Q: What does r2SCAN+D4 give for the orthorhombic HBr(0 0 1) surface (Pnma)?
A: The surface energy is 0.10 J/m2.

Q: What does r2SCAN+rVV10 give for the orthorhombic Cs2TlAs7(2 1 0) surface (P212121) (remark: perhaps lowered by a distortion)?
A: The surface energy is 0.27 J/m2.

Q: What does r2SCAN+rVV10 give for the orthorhombic CrO3(0 0 1) surface (Pnma) (treated as non-magnetic)?
A: The surface energy is 0.22 J/m2.

Q: What does r2SCAN+U give for the (201) surface of Y4Ni3ZrO14 (Pmna) (no spin) (remark: may be polar)?
A: The surface energy is 1.54 J/m2.